the reaction AlH(CH3)2* → AlH(CH3)* + CH3* on Al-terminated γ-TiAl(110) precovered with 10.2 CH3 per nm², 1.37 nm² cell by rev-vdW-DF2 (remark: the layer has a lower arrangement that the search missed; the surface itself rearranges; the layer rearranges into a higher form than its reference, and a lower one may exist; may include a further rebuilding of the surface) → breaking Al-C bond distance at the TS 3.26 Å, transition-state imaginary-mode wavenumber with immobile slab atoms, sign dropped 241 1/cm, change in forward activation energy on including zero-point energy -0.01 eV
monoclinic zirconium oxide, (Hf$_{\mathrm{Zr}}$–Si$_{\mathrm{Zr}}$) defect complex, charge -1, C1 symmetry, local vibrational mode: the highest of 2, mainly a stretch of O-Si by RPBE at r2SCAN's lattice (remark: its lab check passed, but had no case like this) → harm. freq. 828 1/cm
near-interface As dangling bond back-bonded to one Al, one Ga and one In in Al$_2$O$_3$/As-terminated In$_{0.5}$Ga$_{0.5}$As(001), 1.0 Å into the In0.5Ga0.5As from interface 2, the lower As-terminated (001) face of In0.5Ga0.5As against Al2O3, total charge 0, reaction: As-H + NH3 → As-NH2 + H2 by HISS (remark: one path at one site in one model; an end point may not be fully relaxed; more than one step, with one saddle converged; not checked against measurements) → forward activation energy 2.38 eV
Ru substituting for Si at the coincidence interface of Si-terminated CoSi2(111) with N-terminated WC-type TaN(0001), one solute atom per 0.86 nm², matched at 7:12 surface cells, rotated by 10.9°, TaN strained by -2.2% and -2.2% by DFT (r2SCAN) (remark: not checked against measurements; an idealized interface, with no sites tried inside the TaN; a lower structure may exist; the clean interface may be only metastable; the conductor would break within itself first; the fracture surfaces are metastable) → E$_{seg}$,FS (substitutional site in bulk CoSi$_2$, solute on the CoSi$_2$ fracture surface, negative if favourable) -0.80 eV